Calculated properties

Formula & Space group & Method & Remark & Formation energy per atom [eV atom⁻¹] \\
\hline
SrCu2SiSe2Te2 & C2 & GGA-PBEsol & - & -0.56 \\
ordered Mg$_{0.75}$Hg$_{0.25}$Te & R3m, #160 & DFT-LDA & doubtful: it includes the strain energy of another functional's geometry & -0.64 \\
AuTlI$_2$Br$_2$ & C2/c, #15 & r²SCAN & doubtful: it includes the strain energy of another functional's geometry & -0.55 \\
NiCu3Ag2 & P-3m1 & MACE-MPA-0 (machine-learned potential) & - & 0.14 \\
ordered Mg$_{0.5}$Cd$_{0.25}$Zn$_{0.25}$Te & P-4m2, #115 & PET-OMAD-S (machine-learned potential) & - & -0.60 \\
TiMo$_2$ & Fmmm, #69 & PET-OMAD-S (machine-learned potential) & - & -0.08 \\
ZnPbAs2 & R3m & PET-OMat-S (machine-learned potential) & - & -0.01 \\
Cs2AgF3 & Immm & GGA-PBEsol & - & -2.01 \\
RbBiIn$_2$I$_6$ & R3, #146 & r²SCAN & - & -0.88 \\
Hf2TiS4Se2 & Cm & r2SCAN+rVV10 & - & -1.67 \\
LaLuO$_3$ & Pmn2$_1$, #31 & MACE-MPA-0+D3(BJ) (machine-learned potential) & - & -3.66 \\
Li$_3$VO$_4$ & P-43m, #215 & GGA-PBEsol & - & -2.41 \\
TaRh$_2$Zn & I4/mmm, #139 & GGA-PBEsol & - & -0.59 \\
Ag$_2$Ni$_3$Zn & P4/mmm, #123 & PET-OMat-S (machine-learned potential) & - & 0.09 \\
HfNbCGa & P63mc & OFR2 & doubtful: it includes the strain energy of another functional's geometry & -0.76 \\
ordered Si$_{0.5}$Ge$_{0.25}$Sn$_{0.25}$ & R-3m, #166 & r2SCAN+SOC & - & 0.13 \\